Simulation summary

r²SCAN gives an AgP2(001) slab (P2_1/c, monoclinic) (top layer P, then Ag, from the bulk band edges) an electron affinity (EA) of 3.98 eV.
r2SCAN+U gives a rock-salt MnO(110) slab (Fm-3m, cubic) (top layer MnO, then MnO, from the bulk band edges) an electron affinity (EA) of 2.43 eV.
r2SCAN+rVV10 gives a C10H12Br10S8(121) slab (P-1, triclinic) (top layer H, then H and C3H2S4Br4, from the bulk band edges) an electron affinity (EA) of 4.25 eV.
r²SCAN gives a HfTi2Pd4Sb4(110) slab (I-42m, tetragonal) (top layer HfPd2Sb2, then Pd, from the bulk band edges) an electron affinity (EA) of 3.95 eV.
r²SCAN predicts that a xenotime-type ScAsO4(100) slab (top layer O, then ScAsO2, from the bulk band edges) has an electron affinity (EA) of 3.68 eV.
HSE06 predicts that the (10-2) surface of Bi3SbS6 (P21/m) (ending in S over SbS, from the bulk band edges) has an electron affinity (EA) of 4.49 eV.
r²SCAN gives a Ru2HfSi(111) slab (Fm-3m, cubic) (top layer half a plane of Ru, then Hf, from the bulk band edges) an electron affinity (EA) of 3.07 eV.
HSE06 predicts that a KAuO2(001) slab (Pmmm, orthorhombic) (top layer half a plane of K, then O, from the bulk band edges) has an electron affinity (EA) of -0.08 eV.
r²SCAN predicts that the (110) surface of spinel MgGa2O4 (Fd-3m) (ending in half a plane of Ga over O, from the bulk band edges) has an electron affinity (EA) of 2.95 eV.
r2SCAN+U gives the (001) surface of MgNiO2 (P4/mmm) (ending in MgO over NiO, from the bulk band edges) an electron affinity (EA) of 1.29 eV.
r2SCAN+rVV10 predicts that a TeF4(102) slab (P2_12_12_1, orthorhombic) (top layer F, then 2 F, F and Te2F3, from the bulk band edges) has an electron affinity (EA) of 3.48 eV.
HSE06 predicts that a Ba4GeSiS8(100) slab (Pmc2_1, orthorhombic) (top layer S, then Ba2GeS2, from the bulk band edges) has an electron affinity (EA) of 2.74 eV.
r2SCAN+rVV10 predicts that a TlTmTe2(01-12) slab (R-3m, rhombohedral) (top layer Te, then TlTm, from the bulk band edges) (remark: 4f levels left out) has an electron affinity (EA) of 4.05 eV.
HSE06 gives a ZnIrF6(0001) slab (R-3, rhombohedral) (top layer 3 F, then Ir, from the bulk band edges) an electron affinity (EA) of 7.49 eV.
r2SCAN+rVV10 gives an anti-Ruddlesden-Popper Ba4Sb2O(101) slab (I4/mmm, tetragonal) (top layer half a plane of BaO, then Ba, from the bulk band edges) an electron affinity (EA) of 1.48 eV.
HSE06 predicts that a Ba6TeSe2S3(11-2) slab (C2/m, monoclinic) (top layer Ba, then Ba4TeSe2S3, from the bulk band edges) has an electron affinity (EA) of 2.11 eV.